Simulation summary

According to PET-MAD-S 1.6 (machine-learned potential), Cd2Hg3ZnSe6 (Cm, #8) has a formation enthalpy of -0.5 eV/atom.
At the PBEsol+D3 level, Ge3SnSi2N8 (Pm, #6) shows a formation enthalpy of -0.5 eV/atom.
According to PBE, K4BrCl3 (Im-3m, #229) has a formation enthalpy of -1.9 eV/atom.
At the LDA level, MnP-type NiSi (Pnma, #62) (remark: doubtful: it includes the strain energy of another functional's geometry) shows a formation enthalpy of -0.6 eV/atom. In experiments on it, the formation enthalpy is -20.5 kcal/mol, or -0.444 eV/atom (298 K).
According to r²SCAN+SOC, HfTi2N3 (P-3m1, #164) (remark: doubtful: it includes the strain energy of another functional's geometry) has a formation enthalpy of -1.9 eV/atom.
At the vdW-DF-cx level, VMoC2 (R-3m, #166) (remark: doubtful: it includes the strain energy of another functional's geometry) shows a formation enthalpy of -0.3 eV/atom.
At the PBE level, La2AlGaO6 (R-3, #148) shows a formation enthalpy of -3.0 eV/atom.
According to LDA, Mg2SnO2Se2 (Cm, #8) has a formation enthalpy of -1.5 eV/atom.
At the MACE-MPA-0 (machine-learned potential) level, LaPt2GeSi (P4/nmm) shows a formation enthalpy of -1.1 eV/atom.
At the r²SCAN+rVV10 level, Ca3GeS (Pnma, #62) (remark: doubtful: it includes the strain energy of another functional's geometry) shows a formation enthalpy of -1.4 eV/atom.
According to PET-MAD-S 1.6 (machine-learned potential), Al3InN4 (P3m1, #156) has a formation enthalpy of -1.2 eV/atom.
According to PET-OMat-S (machine-learned potential), Pb3Ge8Si3 (Cm, #8) has a formation enthalpy of 0.2 eV/atom.